Calculated properties

At the DFT-PBE level, Cl6CsLi4Rb (space group C2/m) shows a first-shell ⟨d⟩ at the Cl site of 2.538 Å.

According to DFT-PBE, ordered Cs0.5Rb0.5Cl4 (space group Pc) has a first-shell ⟨d⟩ at the Cl site of 2.320 Å.